First-principles data

| crystal | symmetry | system | method | elastic strain energy [meV/atom] | uniaxial stress (+ tensile, − compressive) [GPa] |
|---|---|---|---|---|---|
| rock-salt BaSe | Fm-3m | -1% uniaxial strain along [111] | PET-OMat-S (machine-learned potential) | 0.477 | -0.396 |